Crystal; Space group; Theory; Result
BaCaAl4O8; Pm; HSE; "average distance d_avg from Ca to the 7 nearest atoms 2.532 Å; average distance d_avg from Ba to the 7 nearest atoms 2.598 Å"
CaAl2O4; P21/m; HSE; average distance d_avg from Ca to the 7 nearest atoms 2.428 Å